Computed values

SiGe in C2/m, (001) surface, 20.1 Å film, hydrogen-capped
functional: DFT-PBEsol
remark: doubtful: the cell's symmetry or starting geometry may have kept it from a lower structure
slab thickness between the outermost non-H nuclei: 18.70 angstrom

orthorhombic ordered Ge₀.₂₅Si₀.₇₅ in Pmmn, (100) surface plane, H-terminated 7.8 Å slab
functional: hybrid DFT (HSE06)
slab thickness between the outermost non-H nuclei: 5.821 angstrom
d_min (non-H atoms only): 2.341 angstrom

orthorhombic Ge₂Si in Cmc2₁, (100) surface plane, H-terminated 11.8 Å slab
functional: hybrid DFT (HSE06)
slab thickness between the outermost non-H nuclei: 9.842 angstrom
d_min (non-H atoms only): 2.384 angstrom

monoclinic SnGe₅ in P2₁/m, (001) surface plane, H-terminated 10.1 Å slab
functional: DFT (r2SCAN)
slab thickness between the outermost non-H nuclei: 7.647 angstrom
d_min (non-H atoms only): 2.428 angstrom

tetragonal SnGe₂ in I4₁/amd, (001) surface plane, H-terminated 9.0 Å slab
functional: DFT (r2SCAN)
slab thickness between the outermost non-H nuclei: 7.498 angstrom
d_min (non-H atoms only): 2.511 angstrom

GeSi4 in I41/amd, (101) surface, 11.5 Å film, hydrogen-capped
functional: DFT (r2SCAN)
slab thickness between the outermost non-H nuclei: 10.86 angstrom
d_min (non-H atoms only): 2.345 angstrom

Si2GeSn in P2/m, (100) surface, 13.3 Å film, hydrogen-capped
functional: DFT (r2SCAN)
slab thickness between the outermost non-H nuclei: 11.06 angstrom
d_min (non-H atoms only): 2.362 angstrom

orthorhombic ordered Sn₀.₂₅Ge₀.₇₅ in Cmcm, (001) surface plane, H-terminated 8.3 Å slab
functional: DFT (r2SCAN)
slab thickness between the outermost non-H nuclei: 6.286 angstrom
d_min (non-H atoms only): 2.438 angstrom